First-principles data

compound & space group & case & method & remark & result & lab value \\
\hline
LaCu$_2$B$_2$C & I4/mmm & - & r2SCAN+SOC & - & density of electronic states g(E) within roughly 0.2 eV on either side of the Fermi level 0.342 states/eV per atom & - \\
CuGaSe2 & Pm & at 0.5 GPa & r2SCAN+D3(BJ) & - & theoretical min. direct gap 0.649 eV & CuGaSe2 (chalcopyrite, I-42d) at ambient pressure: band gap = 1.67 eV (direct) \\
Ag$_2$AuTlTiO$_4$ & P$\bar{4}$2m & - & GGA-PBEsol & doubtful: the gap is so narrow that the bands may be inverted & electron band mass 0.64 m₀ & - \\
Zr$_4$Fe$_2$Ni$_2$Bi$_3$Sb & C2 & - & M05-2X & - & theoretical min. direct gap 3.171 eV & - \\